bare Mo(110) surface, reaction [O]* + Ru(tmm)(CO)3 → [O]Ru(tmm)(CO)2* + CO (Ru(tmm)(CO)3 = tricarbonyl(trimethylenemethane)ruthenium) at a full inhibitor layer of acetic acid (bound by AcOH → C2H3O* + O* + ½ H2; 3.9 per nm²), 1.54 nm² supercell, gas pressure 10 Pa by transition-state theory on r2SCAN+rVV10 (remark: not checked against measurements; from a constrained structure, not a true saddle; the top may be a constrained point on the way into the layer; with estimated vibrations) => lg(A/s⁻¹) for the forward reaction of the adsorbed reactant, T = 250 °C 10.8, log10 of the surface reaction rate constant relative to the adsorbed state, k in s⁻¹, T = 250 °C -1.0
TiN (100), bare, reaction Ru(PhEt)(Et-chd) → Ru(PhEt)* + Et-chd* (Ru(PhEt)(Et-chd) = (1-ethyl-1,4-cyclohexadiene)(ethylbenzene)ruthenium) at a full inhibitor layer of butylphosphonic acid (bound by BuPO3H2 → PC4H10O3* + ½ H2; 5.6 per nm²), 1.78 nm² supercell, gas pressure 10 Pa by transition-state theory on r2SCAN+rVV10 (remark: not checked against measurements; a structure isn't fully relaxed; a surface atom is drawn up, over an unknown barrier; from a constrained structure, not a true saddle; its electronic state is in doubt; with estimated vibrations) => lg(A/s⁻¹) for the forward reaction of the adsorbed reactant, T = 250 °C 13.9, log10 of the surface reaction rate constant relative to the adsorbed state, k in s⁻¹, T = 250 °C -90.3
OH- and NH-terminated β-Si3N4(0001) (6.0 OH/nm², 6.0 NH/nm²), reaction O-[C3H9Si]* + Ru(EtCp)2 → O-Ru(EtCp)* + [C3H9Si]EtCp (Ru(EtCp)2 = bis(ethylcyclopentadienyl)ruthenium) at a full inhibitor layer of (dimethylamino)trimethylsilane (bound by SiMe3(NMe2) + H* → SiC3H9* + C2H7N; 2.0 per nm²), less one molecule per cell,, 1.50 nm² supercell, gas pressure 10 Pa by transition-state theory on r2SCAN+rVV10 (remark: not checked against measurements; from a constrained structure, not a true saddle; the slab has a lower form; with estimated vibrations) => lg(A/s⁻¹) for the forward reaction of the adsorbed reactant, T = 250 °C 13.2, log10 of the surface reaction rate constant relative to the adsorbed state, k in s⁻¹, T = 250 °C -42.5
bare Cu(111) surface, reaction HfCp(NMe2)3 → Hf(NMe2)3* + C5H5* (HfCp(NMe2)3 = (cyclopentadienyl)tris(dimethylamido)hafnium), 0.88 nm² supercell, gas pressure 10 Pa by transition-state theory on r2SCAN+rVV10 (remark: this method missed its lab check on sticking probabilities; a lower path may exist; crowded by its periodic images; with estimated vibrations) => lg(A/s⁻¹) for the forward reaction of the adsorbed reactant, T = 250 °C 12.0, log10 of the surface reaction rate constant relative to the adsorbed state, k in s⁻¹, T = 250 °C 1.0
amorphous SiO2 with 4.1 OH/nm², reaction O-H* + Ru(chd)(CO)3 → O-Ru(CO)3(chd·H)* (Ru(chd)(CO)3 = tricarbonyl(1,3-cyclohexadiene)ruthenium) at a full inhibitor layer of bis(dimethylamino)dimethylsilane (bound by SiMe2(NMe2)2 + H* → SiC4H12N* + C2H7N; 2.1 per nm²), less one molecule per cell,, 1.45 nm² supercell, gas pressure 10 Pa by transition-state theory on r2SCAN+rVV10 (remark: not checked against measurements; an unconfirmed saddle; one patch of a glass that a learned potential made; the reference layer relaxed to a lower form; the slab has a lower form; with estimated vibrations) => lg(A/s⁻¹) for the forward reaction of the adsorbed reactant, T = 250 °C 12.5, log10 of the surface reaction rate constant relative to the adsorbed state, k in s⁻¹, T = 250 °C 0.3
bare Ru(0001) surface, reaction Ru(cymene)(chd) → Ru(cymene)* + chd* (Ru(cymene)(chd) = (1,3-cyclohexadiene)(p-cymene)ruthenium) at a full inhibitor layer of bis(dimethylamino)dimethylsilane (bound by SiMe2(NMe2)2 → SiC6H17N2* + ½ H2; 1.9 per nm²), 1.57 nm² supercell, gas pressure 10 Pa by transition-state theory on r2SCAN+rVV10 (remark: not checked against measurements; from a constrained structure, not a true saddle; the inhibitors move aside, over an unknown barrier; the top may be a constrained point on the way into the layer; with estimated vibrations) => lg(A/s⁻¹) for the forward reaction of the adsorbed reactant, T = 250 °C 12.3, log10 of the surface reaction rate constant relative to the adsorbed state, k in s⁻¹, T = 250 °C -27.7
bare W(110) surface, reaction [C5H7O2]* + Mo(MeCp)(CO)2(NO) → [C5H7O2]Mo(MeCp)(CO)(NO)* + CO (Mo(MeCp)(CO)2(NO) = dicarbonyl(methylcyclopentadienyl)(nitrosyl)molybdenum) at a full inhibitor layer of acetylacetone (enol) (bound by Hacac → C5H7O2* + ½ H2; 2.7 per nm²), 1.48 nm² supercell, gas pressure 10 Pa by transition-state theory on r2SCAN+rVV10 (remark: not checked against measurements; a spectator ligand has slipped on or left its metal; an unconfirmed saddle; with estimated vibrations) => lg(A/s⁻¹) for the forward reaction of the adsorbed reactant, T = 250 °C 8.9, log10 of the surface reaction rate constant relative to the adsorbed state, k in s⁻¹, T = 250 °C -13.3
amorphous Al2O3 with 7.2 OH/nm², reaction O-[C2H5]* + MoO2Cl2 → O-MoOCl2(O[C2H5])* at a full inhibitor layer of iodoethane (bound by EtI + H* → C2H5* + HI; 4.5 per nm²), less one molecule per cell,, 1.11 nm² supercell, gas pressure 10 Pa by transition-state theory on r2SCAN+rVV10 (remark: not checked against measurements; one patch of a glass that a learned potential made; the slab has a lower form; with estimated vibrations) => lg(A/s⁻¹) for the forward reaction of the adsorbed reactant, T = 400 °C 13.2, log10 of the surface reaction rate constant relative to the adsorbed state, k in s⁻¹, T = 400 °C -7.1
bare TiSi2 (C54) (001), reaction Hf(NMe2)4 → Hf(NMe2)3* + NMe2* (Hf(NMe2)4 = tetrakis(dimethylamido)hafnium) at a full inhibitor layer of butanethiol (bound by BuSH → C4H9S* + H*; 5.1 per nm²), 1.57 nm² supercell, gas pressure 10 Pa by transition-state theory on r2SCAN+rVV10 (remark: not checked against measurements; a surface atom is drawn up, over an unknown barrier; from a constrained structure, not a true saddle; includes a rearrangement of the surface; other bonds change too; the inhibitors move aside, over an unknown barrier; the slab has a lower form; with estimated vibrations) => lg(A/s⁻¹) for the forward reaction of the adsorbed reactant, T = 250 °C 8.1, log10 of the surface reaction rate constant relative to the adsorbed state, k in s⁻¹, T = 250 °C -27.4
amorphous TiO2 with 4.1 OH/nm², reaction O-H* + Ru(EtCp)2 → O-Ru(EtCp)* + EtCpH (Ru(EtCp)2 = bis(ethylcyclopentadienyl)ruthenium) at a full inhibitor layer of butanethiol (bound by BuSH + OH* → C4H9S* + H2O; 2.7 per nm²), 1.46 nm² supercell, gas pressure 10 Pa by transition-state theory on r2SCAN+rVV10 (remark: not checked against measurements; an unconfirmed saddle; one patch of a glass that a learned potential made; with estimated vibrations) => lg(A/s⁻¹) for the forward reaction of the adsorbed reactant, T = 250 °C 12.7, log10 of the surface reaction rate constant relative to the adsorbed state, k in s⁻¹, T = 250 °C -10.3
amorphous HfO2 with 6.7 OH/nm², reaction O-[C3H9Si]* + HfCp2Me2 → O-Hf(C5H5)2Me* + [C3H9Si]Me (HfCp2Me2 = bis(cyclopentadienyl)dimethylhafnium) at a full inhibitor layer of (dimethylamino)trimethylsilane (bound by SiMe3(NMe2) + H* → SiC3H9* + C2H7N; 2.5 per nm²), 1.19 nm² supercell, gas pressure 10 Pa by transition-state theory on r2SCAN+rVV10 (remark: not checked against measurements; from a constrained structure, not a true saddle; one patch of a glass that a learned potential made; with estimated vibrations) => lg(A/s⁻¹) for the forward reaction of the adsorbed reactant, T = 250 °C 11.3, log10 of the surface reaction rate constant relative to the adsorbed state, k in s⁻¹, T = 250 °C -25.6